Crystal, Functional, Smallest cross-interface atomic separation [angstrom], Interfacial dipole energy [eV]
P4/nmm AgLaOS(001) on P-4m2 Si3Ge(110) [diamond structure (100)], r2SCAN+rVV10, 2.16, -1.53